Within DFT-r2SCAN, Ag2HgSiSe2S2 (Pmn2_1) is found to have an atomic volume of 24.0 Å3/atom. Within DFT-r2SCAN, B20 cobalt monogermanide (P2_13) is found to have an atomic volume of 12.1 Å3/atom. Within r2SCAN+rVV10, the (11-20) surface of Zr3N2 (R-3c) is found to have an electron work function of 3.44 eV. Within DFT-r2SCAN, Li2CuSn (F-43m) is found to have a ΔEf of -0.33 eV atom⁻¹. Within strained cells' levels (r2SCAN, without spin-orbit coupling), Cd4Se3S (Pmn21) is found to have a conduction-band deformation potential of 4.2 eV. Cd2Ga2O5 (R3m) was studied in DFT-r2SCAN, where its ΔEf equals -1.55 eV atom⁻¹. Within DFT-r2SCAN, the (105) surface of BiSc3Te2 (Immm) is found to have an electron work function of 3.25 eV. TiSi2O6 (C2/c) was studied in Boltzmann equation in r2SCAN, where its proportion of κL due to wave-like phonon tunnelling at room temperature (Boltzmann equation, r2SCAN) equals 4.26 %, its lattice contribution to the thermal conductivity along the least conducting axis at room temperature, calculated by solving the BTE with the r²SCAN functional equals 8.86 W/mK, its mean relative phonon linewidth at room temperature (BTE, r2SCAN) equals 1.21 % and its κl,avg at room temperature (r²SCAN) equals 10.7 W/mK.